Computed values

Crystal, Space group, Functional, Computed Eg [eV]
Na₁₀AsPO₈Te₂, P4̄m2, AM05, 2.6